the study of a defect in DD-RSH-CAM (with r²SCAN's lattice and size correction) run on SrZrO3 (space group Pnma), V_O finished: DD-RSH-CAM depth of the anion-vacancy donor level below the CBM = 1.28 eV, distance of the deepest charge transition level from the closer band edge, calculated with DD-RSH-CAM = 2.22 eV
the study of a defect in DD-RSH-CAM (with r²SCAN+rVV10's lattice and size correction) run on CdCl2 (space group P-3m1), V_Cl finished: DD-RSH-CAM depth of the anion-vacancy donor level below the CBM = 1.93 eV, DD-RSH-CAM acceptor transition level of the defect relative to the valence band maximum = 4.86 eV, distance of the deepest charge transition level from the closer band edge, calculated with DD-RSH-CAM = 1.93 eV
the study of a defect in DD-RSH-CAM (in r²SCAN's lattice) run on PbFCl-type LaSF, V_F finished: DD-RSH-CAM depth of the anion-vacancy donor level below the CBM = 0.11 eV, distance of the deepest charge transition level from the closer band edge, calculated with DD-RSH-CAM = 0.11 eV